hexagonal LuCuSi (space group P63/mmc), structure optimized with r2SCAN by r2SCAN with spin–orbit coupling => product ρλ of resistivity and mean free path (constant mean free path, along a) 20.8 ×10⁻¹⁶ Ω m², product ρλ of resistivity and mean free path (constant mean free path, along c) 34.5 ×10⁻¹⁶ Ω m², product ρλ of resistivity and mean free path (constant mean free path, from the conductivity's mean over directions) 24.0 ×10⁻¹⁶ Ω m²
orthorhombic Ca4Ni4Ge3 (space group Cmcm), crystal structure from r²SCAN, cell edges a, b, c in order of increasing length by HSE06 => product ρλ of resistivity and mean free path (constant mean free path, along a) 10.8 ×10⁻¹⁶ Ω m², product ρλ of resistivity and mean free path (constant mean free path, along b) 148 ×10⁻¹⁶ Ω m², product ρλ of resistivity and mean free path (constant mean free path, along c) 28.3 ×10⁻¹⁶ Ω m², product ρλ of resistivity and mean free path (constant mean free path, from the conductivity's mean over directions) 22.2 ×10⁻¹⁶ Ω m²
cubic Sr4Bi3 (space group I-43d), structure optimized with r2SCAN by r2SCAN (remark: without dispersion, so weakly bound layers or chains may lie too far apart) => product ρλ of resistivity and mean free path (constant mean free path) 40.9 ×10⁻¹⁶ Ω m²
LuGa3 (space group Pm-3m) by RPBE (remark: not checked against measurements) => product ρλ of resistivity and mean free path (constant mean free path) 9.47 ×10⁻¹⁶ Ω m²
tetragonal Hf2Au (space group I4/mmm), structure optimized with r2SCAN by r2SCAN with spin–orbit coupling => product ρλ of resistivity and mean free path (constant mean free path, along a) 19.3 ×10⁻¹⁶ Ω m², product ρλ of resistivity and mean free path (constant mean free path, along c) 32.5 ×10⁻¹⁶ Ω m², product ρλ of resistivity and mean free path (constant mean free path, from the conductivity's mean over directions) 22.3 ×10⁻¹⁶ Ω m²
orthorhombic YPd (space group Cmcm) by r2SCAN (remark: not checked against measurements) => product ρλ of resistivity and mean free path (constant mean free path, along a) 12.2 ×10⁻¹⁶ Ω m², product ρλ of resistivity and mean free path (constant mean free path, along b) 22.7 ×10⁻¹⁶ Ω m², product ρλ of resistivity and mean free path (constant mean free path, along c) 8.71 ×10⁻¹⁶ Ω m², product ρλ of resistivity and mean free path (constant mean free path, averaged over directions) 12.5 ×10⁻¹⁶ Ω m²
tetragonal LiIrSn4 (space group I4/mcm), structure optimized with r2SCAN by LAK => product ρλ of resistivity and mean free path (constant mean free path, along a) 79.4 ×10⁻¹⁶ Ω m², product ρλ of resistivity and mean free path (constant mean free path, along c) 23.1 ×10⁻¹⁶ Ω m², product ρλ of resistivity and mean free path (constant mean free path, from the conductivity's mean over directions) 43.8 ×10⁻¹⁶ Ω m²
hexagonal ZrRuP, structure optimized with r2SCAN by PBEsol => product ρλ of resistivity and mean free path (constant mean free path, along a) 32.5 ×10⁻¹⁶ Ω m², product ρλ of resistivity and mean free path (constant mean free path, along c) 7.53 ×10⁻¹⁶ Ω m², product ρλ of resistivity and mean free path (constant mean free path, from the conductivity's mean over directions) 15.4 ×10⁻¹⁶ Ω m²
orthorhombic YMg4Cu (space group Cmmm), at the r2SCAN equilibrium geometry, lattice constants ordered c < a < b by LAK => product ρλ of resistivity and mean free path (constant mean free path, along a) 25.2 ×10⁻¹⁶ Ω m², product ρλ of resistivity and mean free path (constant mean free path, along b) 31.2 ×10⁻¹⁶ Ω m², product ρλ of resistivity and mean free path (constant mean free path, along c) 12.9 ×10⁻¹⁶ Ω m², product ρλ of resistivity and mean free path (constant mean free path, from the conductivity's mean over directions) 20.1 ×10⁻¹⁶ Ω m²
cubic LiRuIn2 (space group Fm-3m) by LAK (remark: not checked against measurements) => product ρλ of resistivity and mean free path (constant mean free path) 9.89 ×10⁻¹⁶ Ω m²
B2 RuGa (space group Pm-3m), structure optimized with r2SCAN by r2SCAN => product ρλ of resistivity and mean free path (constant mean free path) 5.83 ×10⁻¹⁶ Ω m²
tetragonal Ba3Rh4Ge16 (space group I4/mmm), structure optimized with r2SCAN by r2SCAN => product ρλ of resistivity and mean free path (constant mean free path, along a) 18.9 ×10⁻¹⁶ Ω m², product ρλ of resistivity and mean free path (constant mean free path, along c) 32.5 ×10⁻¹⁶ Ω m², product ρλ of resistivity and mean free path (constant mean free path, from the conductivity's mean over directions) 21.9 ×10⁻¹⁶ Ω m²
L10 TiGa (space group P4/mmm) by r2SCAN (remark: not checked against measurements) => product ρλ of resistivity and mean free path (constant mean free path, along a) 8.88 ×10⁻¹⁶ Ω m², product ρλ of resistivity and mean free path (constant mean free path, along c) 12.6 ×10⁻¹⁶ Ω m², product ρλ of resistivity and mean free path (constant mean free path, averaged over directions) 9.84 ×10⁻¹⁶ Ω m²
hexagonal CaHg3 (space group P63/mmc), structure optimized with r2SCAN by HSE06 => product ρλ of resistivity and mean free path (constant mean free path, along a) 13.4 ×10⁻¹⁶ Ω m², product ρλ of resistivity and mean free path (constant mean free path, along c) 11.6 ×10⁻¹⁶ Ω m², product ρλ of resistivity and mean free path (constant mean free path, from the conductivity's mean over directions) 12.8 ×10⁻¹⁶ Ω m²
Fe2P-type Pt2Ge (space group P-62m), r2SCAN structure by LAK => product ρλ of resistivity and mean free path (constant mean free path, along a) 26.6 ×10⁻¹⁶ Ω m², product ρλ of resistivity and mean free path (constant mean free path, along c) 14.7 ×10⁻¹⁶ Ω m², product ρλ of resistivity and mean free path (constant mean free path, from the conductivity's mean over directions) 21.0 ×10⁻¹⁶ Ω m²
orthorhombic LuB2C (space group Pbam), at the r2SCAN equilibrium geometry, lattice constants ordered c < a < b by PBEsol => product ρλ of resistivity and mean free path (constant mean free path, along a) 17.8 ×10⁻¹⁶ Ω m², product ρλ of resistivity and mean free path (constant mean free path, along b) 30.7 ×10⁻¹⁶ Ω m², product ρλ of resistivity and mean free path (constant mean free path, along c) 13.2 ×10⁻¹⁶ Ω m², product ρλ of resistivity and mean free path (constant mean free path, from the conductivity's mean over directions) 18.2 ×10⁻¹⁶ Ω m²
AgBiO3 (space group R-3), r2SCAN structure by PBEsol => product ρλ of resistivity and mean free path (constant mean free path, along a) 143 ×10⁻¹⁶ Ω m², product ρλ of resistivity and mean free path (constant mean free path, along c) 113 ×10⁻¹⁶ Ω m², product ρλ of resistivity and mean free path (constant mean free path, from the conductivity's mean over directions) 132 ×10⁻¹⁶ Ω m²
tetragonal PdO (space group P42/mmc), structure optimized with r2SCAN by r2SCAN with spin–orbit coupling (remark: it has a gap, or nearly one, in some functional, so may be no metal) => product ρλ of resistivity and mean free path (constant mean free path, along a) 65.9 ×10⁻¹⁶ Ω m², product ρλ of resistivity and mean free path (constant mean free path, along c) 88.5 ×10⁻¹⁶ Ω m², product ρλ of resistivity and mean free path (constant mean free path, from the conductivity's mean over directions) 72.1 ×10⁻¹⁶ Ω m²
1T'-TaTe2 (space group C2/m), r2SCAN structure, axes b < c < a by HSE06 (remark: without dispersion, so weakly bound layers or chains may lie too far apart) => product ρλ of resistivity and mean free path (constant mean free path, from the conductivity's mean over directions) 39.2 ×10⁻¹⁶ Ω m²
tetragonal La2Rh2Cd (space group P4/mbm), structure optimized with r2SCAN by r2SCAN => product ρλ of resistivity and mean free path (constant mean free path, along a) 28.0 ×10⁻¹⁶ Ω m², product ρλ of resistivity and mean free path (constant mean free path, along c) 18.3 ×10⁻¹⁶ Ω m², product ρλ of resistivity and mean free path (constant mean free path, from the conductivity's mean over directions) 23.8 ×10⁻¹⁶ Ω m²
hexagonal LaMgCu2 (space group P63/mmc), structure optimized with r2SCAN by HSE06 => product ρλ of resistivity and mean free path (constant mean free path, along a) 10.5 ×10⁻¹⁶ Ω m², product ρλ of resistivity and mean free path (constant mean free path, along c) 25.0 ×10⁻¹⁶ Ω m², product ρλ of resistivity and mean free path (constant mean free path, from the conductivity's mean over directions) 13.0 ×10⁻¹⁶ Ω m²
hexagonal Sc2Ru12P7 (space group P-6), structure optimized with r2SCAN by PBEsol => product ρλ of resistivity and mean free path (constant mean free path, along a) 50.5 ×10⁻¹⁶ Ω m², product ρλ of resistivity and mean free path (constant mean free path, along c) 13.4 ×10⁻¹⁶ Ω m², product ρλ of resistivity and mean free path (constant mean free path, from the conductivity's mean over directions) 26.3 ×10⁻¹⁶ Ω m²
MAX-phase Ti2GaC, structure optimized with r2SCAN by r2SCAN with spin–orbit coupling => product ρλ of resistivity and mean free path (constant mean free path, along a) 12.5 ×10⁻¹⁶ Ω m², product ρλ of resistivity and mean free path (constant mean free path, along c) 53.1 ×10⁻¹⁶ Ω m², product ρλ of resistivity and mean free path (constant mean free path, from the conductivity's mean over directions) 16.8 ×10⁻¹⁶ Ω m²
tetragonal Ca7Ni4Sn13 (space group P4/m), structure optimized with r2SCAN by HSE06 => product ρλ of resistivity and mean free path (constant mean free path, along a) 47.8 ×10⁻¹⁶ Ω m², product ρλ of resistivity and mean free path (constant mean free path, along c) 16.2 ×10⁻¹⁶ Ω m², product ρλ of resistivity and mean free path (constant mean free path, from the conductivity's mean over directions) 29.0 ×10⁻¹⁶ Ω m²